First-principles data

At the Stillinger-Weber (force field) level, zinc-blende ZnS (F-43m, #216) (uniaxial [001] strain of -1%) shows an elastic strain energy of 0.328 meV/atom and a uniaxial stress (tension positive) of -0.533 GPa.

At the DFT (PBEsol) level, Ga2AlBP4 (P3m1, #156) (under biaxial strain of +3% in the (10-10) plane) shows an elastic strain energy of 20.80 meV/atom and an average in-plane stress (tensile positive) of 5.914 GPa.

According to PET-OMat-S (machine-learned potential), Ru3Zn (P-6m2, #187) (under biaxial strain of +2% in the (10-10) plane) has an elastic strain energy of 13.65 meV/atom and an average in-plane stress (tensile positive) of 7.631 GPa.

At the r2SCAN+D3(BJ) level, ZrSe2I2 (C2/m, #12) (under biaxial strain of -1% in the (001) plane) shows an elastic strain energy of 1.445 meV/atom and an average in-plane stress (tensile positive) of -0.717 GPa.

According to r2SCAN+SOC, ordered PbS0.5Se0.25Te0.25 (P4mm, #99) (uniaxial [100] strain of +3%) has an elastic strain energy of 4.191 meV/atom and a uniaxial stress (tension positive) of 1.420 GPa.

According to DFT (PBEsol), BaPt2As (I-42d) (-3% uniaxial strain along [110]) has an elastic strain energy of 2.483 meV/atom and a uniaxial stress (tension positive) of -0.973 GPa.

According to r2SCAN meta-GGA, BeZn4S3Te2 (R3m) (-1% biaxial strain in the (10-10) plane) has an elastic strain energy of 1.620 meV/atom and an average in-plane stress (tensile positive) of -1.195 GPa.

At the PET-OMat-S (machine-learned potential) level, Mn2NiPt9 (P-3m1, #164) (under biaxial strain of +2.4% in the (0001) plane) shows an elastic strain energy of 16.30 meV/atom and an average in-plane stress (tensile positive) of 7.063 GPa.

At the optB88-vdW level, RbPtO6Cl (P312, #149) (uniaxial strain ∥ [0001]: +1%, transverse dimensions constant) shows an elastic strain energy of 0.309 meV/atom and a uniaxial stress (tension positive) of 0.652 GPa.

At the DFT (PBEsol) level, stannite Cu2ZnSnS4 (uniaxial [100] strain of +2.25%) shows an elastic strain energy of 1.560 meV/atom and a uniaxial stress (tension positive) of 1.183 GPa.

At the r2SCAN meta-GGA level, Sr4Te3 (R-3m) (+2% uniaxial strain along [11-20]) shows an elastic strain energy of 1.898 meV/atom and a uniaxial stress (tension positive) of 0.737 GPa.

According to PET-MAD-S 1.6+D3(BJ) (machine-learned potential), InAl3Sb2As2 (Cm) (-1.6% biaxial strain in the (010) plane) has an elastic strain energy of 4.902 meV/atom and an average in-plane stress (tensile positive) of -1.857 GPa.